Computed values

formula & system & functional & remark & result \\
\hline
Co$_2$(CO)$_8$/SiH$_3$CH$_3$ thermal ALD of CoSi (Co$_2$(CO)$_8$ dosed first) on Co/Si-terminated CoSi(100) & doses: 10 Pa for 2 s then 100 Pa for 10 s, with 5 s purges & a mean-field microkinetic model on optB88-vdW//rev-vdW-DF2 (worse than guessing on published processes) & this model missed its lab check; growth from the precursor alone may be false; the model has no sink for the precursor's carbon, so any that stays limits growth; saturation is unsure, as dense layers rebuild the surface; no growth of CoSi, with solid C favoured; that may be false, as this functional puts deposition too far uphill; a gap in growth may be false, as a full layer can jam in the model & net number of Co atoms deposited per unit area per cycle at 300 °C 0.00 atoms/nm²; net number of Si atoms deposited per unit area per cycle at 300 °C 0.00 atoms/nm² \\
thermal ALD of CoSi2 on Si-terminated CoSi2(111) from Co(tmeda)Cl2, then SiH3Cl & doses: 10 Pa for 2 s then 100 Pa for 10 s, with 5 s purges, tmeda: tetramethylethylenediamine & a mean-field microkinetic model on optB88-vdW//rev-vdW-DF2 (worse than guessing on published processes) & this model missed its lab check; growth from the precursor alone may be false; the precursor already loosens a ligand as it lands; the model has no sink for the precursor's carbon, so any that stays limits growth; some by-products' volatility is assumed; saturation is unsure, as dense layers rebuild the surface; no growth of CoSi2; that may be false, as this functional puts deposition too far uphill & net number of Co atoms deposited per unit area per cycle at 100 °C 0.052 atoms/nm²; net number of Si atoms deposited per unit area per cycle at 100 °C 0.052 atoms/nm² \\